According to N12, trigonal MoAlSi [P3212, trigonal] (constrained to the TaAlSi lattice) has a density of states within about 0.2 eV of the Fermi level of 0.591 states/eV per atom. According to QSGW, tetragonal SrAl2S4 [I422, tetragonal] has a computed smallest direct gap of 6.099 eV. At the HSE06 hybrid DFT level, orthorhombic Ga4AlSb4As [Imm2, orthorhombic] shows a computed band gap of 0.92 eV. According to optB88-vdW, Ca2Pd3In [R-3m] has a volume of 20.7 Å³ per atom.